amorphous Al2O3 layer on beta-Ga2O3(-201), Al atom (bonded to 4 O at 1.74 to 1.79 Å; 3.5 Å from the defect's centre; 3.7 Å into the amorphous Al2O3 from the interface) at an O vacancy (charge +2; 5.4 Å into the amorphous Al2O3 from the interface) in a stack / HSE06 ΔSCF (remark: atoms' shifts narrowly missed their lab check; one small model of the interface; the glass has partly ordered; includes a wider rearrangement of the stack; atoms move off their sites; the frozen core made Al's shifts 12% off in test molecules) / core-level Al 2p binding-energy shift (relative to the mean line inside the amorphous Al2O3 without the defect): 0.53 eV
amorphous Al2O3 layer between (110)-oriented tungsten electrodes with an additional 6.2 oxygen atoms per square nanometre, added Al atom (bonded to 1 O at 1.95 Å and 8 W at 2.65 to 3.18 Å; in the electrode's outer plane) at Al on W's site (in the electrode's outer plane) in a stack / PBEsol ΔSCF on r2SCAN geometries (remark: atoms' shifts narrowly missed their lab check; one small model of the interface; the stack has a lower, rebuilt form; includes a wider rearrangement of the stack; the shift's zero is unsure by a few tenths of an eV; the frozen core made Al's shifts 12% off in test molecules) / core-level Al 2p binding-energy shift (relative to the mean line 3 to 5.5 Å from the metal in the amorphous Al2O3 without the defect): -2.36 eV / initial-state part of the Al 2p shift (relative to the mean line 3 to 5.5 Å from the metal in the amorphous Al2O3 without the defect): -0.94 eV / final-state (screening) part of the Al 2p shift (relative to the mean line 3 to 5.5 Å from the metal in the amorphous Al2O3 without the defect): -1.42 eV
amorphous Al2O3/amorphous SiO2 heterostructure, Al atom (bonded to 1 H at 1.66 Å and 5 O at 1.84 to 2.23 Å; bonded to the added H; 2.0 Å into the amorphous Al2O3 from the interface) at interstitial H (charge -1; 1.5 Å into the amorphous Al2O3 from the interface) in a stack / PBEsol ΔSCF on HSE06 geometries (remark: atoms' shifts narrowly missed their lab check; one small model of the interface; the frozen core made Al's shifts 12% off in test molecules) / core-level Al 2p binding-energy shift (relative to the same atom without the defect): -0.91 eV / initial-state part of the Al 2p shift (relative to the same atom without the defect): -0.69 eV / final-state (screening) part of the Al 2p shift (relative to the same atom without the defect): -0.22 eV
rhombohedral AlLaO3 (R-3c), La-site vacancy (V_La), charge -3, atom: Al with 6 O at 1.86 to 1.94 Å, 3.2 Å from the defect / PBEsol ΔSCF on r2SCAN geometries (remark: such values missed their lab check, which had only other elements) / core-level Al 2p binding-energy shift (relative to the perfect crystal): -0.29 eV
monoclinic HfO2 (P21/c), Sn–Al complex (Sn_Hf–Al_Hf), charge -3, atom: Al with 6 O at 1.84 to 2.17 Å, part of the defect / r2SCAN ΔSCF (remark: such values missed their lab check, which had only other elements) / core-level Al 2p binding-energy shift (relative to Al on Hf's site at charge -1): -0.65 eV / initial-state part of the Al 2p shift (relative to Al on Hf's site at charge -1): -0.63 eV / final-state (screening) part of the Al 2p shift (relative to Al on Hf's site at charge -1): -0.02 eV
amorphous Al2O3 on amorphous InGaZn4O7, Al atom (bonded to 4 O at 1.70 to 1.89 Å; 0.7 Å into the amorphous InGaZn4O7 from the interface) in a stack / HSE06 ΔSCF (remark: atoms' shifts narrowly missed their lab check; one small model of the interface; the frozen core made Al's shifts 12% off in test molecules; includes this model's interface dipole) / core-level Al 2p binding-energy shift (relative to the mean line inside the amorphous Al2O3): -0.17 eV
amorphous ZrO2 on amorphous Al2O3, Al atom (bonded to 1 H at 1.61 Å and 4 O at 1.79 to 1.96 Å; bonded to the added H; 1.1 Å into the amorphous Al2O3 from the interface) at interstitial H (charge -1; 2.0 Å into the amorphous Al2O3 from the interface) in a stack / r2SCAN ΔSCF on HSE06 geometries (remark: atoms' shifts narrowly missed their lab check; one small model of the interface; includes a wider rearrangement of the stack; the frozen core made Al's shifts 12% off in test molecules) / core-level Al 2p binding-energy shift (relative to the same atom without the defect): -1.02 eV
corundum (Al2O3), Al-site Be (Be_Al), charge -1, atom: Al with 6 O at 1.87 to 1.95 Å, 3.1 Å from the defect / r2SCAN ΔSCF (remark: such values missed their lab check, which had only other elements) / core-level Al 2p binding-energy shift (relative to the perfect crystal): -0.96 eV / initial-state part of the Al 2p shift (relative to the perfect crystal): -0.99 eV / final-state (screening) part of the Al 2p shift (relative to the perfect crystal): 0.03 eV
Si, Se–Al complex (Se_Si–Al_Si), charge +1, atom: Al with 3 Si at 2.40 to 2.41 Å and 1 Se at 2.57 Å, part of the defect / PBEsol ΔSCF on r2SCAN geometries (remark: such values missed their lab check, which had only other elements; one k-point can split like atoms by about 0.3 eV) / core-level Al 2p binding-energy shift (relative to Al on Si's site at charge -1): 1.38 eV
amorphous Al2O3/amorphous InGaZnO4 heterostructure, Al atom (bonded to 4 O at 1.75 to 1.80 Å; 3.2 Å from the defect's centre; 0.4 Å into the amorphous Al2O3 from the interface) at interstitial H (charge +1; 2.2 Å into the amorphous InGaZnO4 from the interface) in a stack / r2SCAN ΔSCF on HSE06 geometries (remark: atoms' shifts narrowly missed their lab check; one small model of the interface; includes a wider rearrangement of the stack; the frozen core made Al's shifts 12% off in test molecules) / core-level Al 2p binding-energy shift (relative to the same atom without the defect): 0.54 eV
o-phase HfO2(100) on an amorphous Al2O3 layer, Al atom (bonded to 5 O at 1.81 to 1.97 Å; 2.3 Å into the amorphous Al2O3 from the interface) in a stack / r2SCAN ΔSCF on HSE06 geometries (remark: atoms' shifts narrowly missed their lab check; one small model of the interface; the frozen core made Al's shifts 12% off in test molecules) / core-level Al 2p binding-energy shift (relative to the mean line inside the amorphous Al2O3): 0.55 eV
alpha-quartz SiO2 (P3221), C–Al complex (C_O–Al_Si), charge +3, atom: Al with 4 O at 1.67 to 1.94 Å and 1 Si at 2.63 Å, part of the defect / HSE06 ΔSCF on r2SCAN geometries (remark: such values missed their lab check, which had only other elements) / core-level Al 2p binding-energy shift (relative to Al on Si's site at charge -1): 5.41 eV
AlN, nitrogen–aluminum divacancy (V_N–V_Al), charge 0, atom: Al with 4 N at 1.81 to 2.28 Å, 2.6 Å from the defect / r2SCAN ΔSCF (remark: such values missed their lab check, which had only other elements) / core-level Al 2p binding-energy shift (relative to the perfect crystal): 0.72 eV / initial-state part of the Al 2p shift (relative to the perfect crystal): 0.72 eV / final-state (screening) part of the Al 2p shift (relative to the perfect crystal): 0.00 eV
InGaZnO4 (P2/m), Al on Zn's site, Ga and Zn ordered in rows, charge +1, atom: Al with 5 O at 1.79 to 2.24 Å, part of the defect / HSE06 ΔSCF on r2SCAN geometries (remark: such values missed their lab check, which had only other elements) / core-level Al 2p binding-energy shift (relative to Al on Ga's site at charge 0): 0.61 eV
amorphous Al2O3 layer between (001)-oriented TiN electrodes with an additional 5.2 oxygen atoms per square nanometre, Al atom (bonded to 4 O at 1.76 to 1.87 Å; bonded to the added O; 3.2 Å into the amorphous Al2O3 from the electrode's outer plane) at interstitial O (2.1 Å into the amorphous Al2O3 from the electrode's outer plane) in a stack / PBEsol ΔSCF on r2SCAN geometries (remark: atoms' shifts narrowly missed their lab check; one small model of the interface; the stack has a lower, rebuilt form; includes a wider rearrangement of the stack; atoms move off their sites; the shift's zero is unsure by a few tenths of an eV; the frozen core made Al's shifts 12% off in test molecules) / core-level Al 2p binding-energy shift (relative to the mean line 3 to 5.5 Å from the metal in the amorphous Al2O3 without the defect): 0.20 eV / initial-state part of the Al 2p shift (relative to the mean line 3 to 5.5 Å from the metal in the amorphous Al2O3 without the defect): 0.41 eV / final-state (screening) part of the Al 2p shift (relative to the mean line 3 to 5.5 Å from the metal in the amorphous Al2O3 without the defect): -0.21 eV
Al2O3 on Al0.25Ga0.75N(0001), Al atom (bonded to 4 O at 1.75 to 1.83 Å; 4.8 Å into the amorphous Al2O3 from the interface at the Ga face (0001) of Al0.25Ga0.75N) in a stack / HSE06 ΔSCF (remark: atoms' shifts narrowly missed their lab check; one small model of the interface; the glass has partly ordered; the frozen core made Al's shifts 12% off in test molecules; includes this model's interface dipole) / core-level Al 2p binding-energy shift (relative to the mean line inside the Al0.25Ga0.75N): 1.61 eV
GaN, H–Al complex (H_i–Al_Ga), charge +1, atom: Al with 4 N at 1.87 to 1.90 Å, part of the defect / HSE06 ΔSCF on r2SCAN geometries (remark: such values missed their lab check, which had only other elements) / core-level Al 2p binding-energy shift (relative to Al on Ga's site at charge 0): 0.40 eV
ZrHfO4 (Pc), H–Al complex (H_i–Al_Zr), polar orthorhombic phase, Hf and Zr in alternate (001) planes, charge 0, atom: Al with 6 O at 1.88 to 2.02 Å, part of the defect / r2SCAN ΔSCF (remark: such values missed their lab check, which had only other elements) / core-level Al 2p binding-energy shift (relative to Al on Hf's site at charge -1): 0.02 eV / initial-state part of the Al 2p shift (relative to Al on Hf's site at charge -1): -0.01 eV / final-state (screening) part of the Al 2p shift (relative to Al on Hf's site at charge -1): 0.03 eV
Al2O3 on (0001) GaN, Al atom (bonded to 5 O at 1.82 to 1.93 Å; 2.3 Å from the defect's centre; 4.2 Å into the amorphous Al2O3 from the interface at the N face (000-1) of GaN) at interstitial H (charge +1; 3.5 Å into the amorphous Al2O3 from the interface at the N face (000-1) of GaN) in a stack / HSE06 ΔSCF (remark: atoms' shifts narrowly missed their lab check; one small model of the interface; the glass has partly ordered; includes a wider rearrangement of the stack; the frozen core made Al's shifts 12% off in test molecules) / core-level Al 2p binding-energy shift (relative to the mean line inside the amorphous Al2O3 without the defect): 0.78 eV
amorphous Al2O3/amorphous InGa3Zn2O8 heterostructure, Al atom (bonded to 5 O at 1.80 to 1.97 Å; 0.1 Å into the amorphous Al2O3 from the interface) in a stack / PBEsol ΔSCF on HSE06 geometries (remark: atoms' shifts narrowly missed their lab check; one small model of the interface; the frozen core made Al's shifts 12% off in test molecules) / core-level Al 2p binding-energy shift (relative to the mean line inside the amorphous Al2O3): 0.26 eV / initial-state part of the Al 2p shift (relative to the mean line inside the amorphous Al2O3): 0.44 eV / final-state (screening) part of the Al 2p shift (relative to the mean line inside the amorphous Al2O3): -0.18 eV
amorphous Al2O3 on SnO(001), Al atom (bonded to 4 O at 1.70 to 1.86 Å; 1.6 Å into the amorphous Al2O3 from the interface) in a stack / PBEsol ΔSCF on HSE06+D3(BJ) geometries (remark: atoms' shifts narrowly missed their lab check; one small model of the interface; the frozen core made Al's shifts 12% off in test molecules) / core-level Al 2p binding-energy shift (relative to the mean line inside the amorphous Al2O3): -0.21 eV / initial-state part of the Al 2p shift (relative to the mean line inside the amorphous Al2O3): -0.04 eV / final-state (screening) part of the Al 2p shift (relative to the mean line inside the amorphous Al2O3): -0.17 eV
Al0.25Ga0.75N coherently grown on (0001)-oriented GaN, Al atom (bonded to 1 H at 1.76 Å and 4 N at 1.93 to 2.00 Å; bonded to the added H; 0.9 Å into the Al0.25Ga0.75N from the interface at the N face (000-1) of GaN) at interstitial H (charge -1; 0.3 Å into the Al0.25Ga0.75N from the interface at the N face (000-1) of GaN) in a stack / HSE06 ΔSCF (remark: atoms' shifts narrowly missed their lab check; one small model of the interface; the alloy is an ordered stand-in; the frozen core made Al's shifts 12% off in test molecules) / core-level Al 2p binding-energy shift (relative to the mean line inside the Al0.25Ga0.75N without the defect): -0.65 eV
Al2SiO5 on (0001) GaN, Al atom (bonded to 4 O at 1.68 to 1.81 Å; 4.1 Å into the amorphous Al2SiO5 from the interface at the N face (000-1) of GaN) in a stack / r2SCAN ΔSCF on HSE06 geometries (remark: atoms' shifts narrowly missed their lab check; one small model of the interface; the frozen core made Al's shifts 12% off in test molecules) / core-level Al 2p binding-energy shift (relative to the mean line inside the amorphous Al2SiO5): -0.44 eV
amorphous Al2O3 on amorphous In3GaZn2O8, Al atom (bonded to 4 O at 1.72 to 1.84 Å; 2.1 Å from the defect's centre; 1.9 Å into the amorphous Al2O3 from the interface) at an O vacancy (charge 0; 0.1 Å into the amorphous In3GaZn2O8 from the interface) in a stack / PBEsol ΔSCF on HSE06 geometries (remark: atoms' shifts narrowly missed their lab check; one small model of the interface; not converged with the cell's size; the frozen core made Al's shifts 12% off in test molecules) / core-level Al 2p binding-energy shift (relative to the same atom without the defect): 0.46 eV / initial-state part of the Al 2p shift (relative to the same atom without the defect): 0.62 eV / final-state (screening) part of the Al 2p shift (relative to the same atom without the defect): -0.16 eV
Al2O3 on cation-terminated In0.5Ga0.5As(001), Al atom (bonded to 5 O at 1.79 to 1.96 Å; 1.8 Å into the amorphous Al2O3 from the interface) in a stack / HSE06 ΔSCF (remark: atoms' shifts narrowly missed their lab check; one small model of the interface; the alloy is an ordered stand-in; the frozen core made Al's shifts 12% off in test molecules) / core-level Al 2p binding-energy shift (relative to the mean line inside the amorphous Al2O3): -0.80 eV